| crystal | space group | system | theory | density of electronic states g(E) within roughly 0.2 eV on either side of the Fermi level [states/eV per atom] |
|---|---|---|---|---|
| (100)-oriented Au3Pd4Sc surface | I4/mmm, #139 | film 8.2 angstroms in thickness | DFT-HSE06 | 0.148 |